crystal, space group, system, functional, energy per unit area to pull the two half-crystals rigidly apart by 1.05 Å [J/m^2], energy per unit area to pull the two half-crystals rigidly apart by 1.4 Å [J/m^2], energy per unit area to pull the two half-crystals rigidly apart by 1.9 Å [J/m^2], energy per unit area to pull the two half-crystals rigidly apart by 2.6 Å [J/m^2], energy per unit area to pull the two half-crystals rigidly apart by 3.6 Å [J/m^2], unrelaxed W_sep at large separation [J/m^2]
LiF, Fm-3m, "cleavage on the (210) plane, cut between atomic planes 0.89 Å apart, with Li and F outermost on both sides", DFT (r2SCAN), 1.050, 1.298, 1.504, 1.630, 1.678, 1.691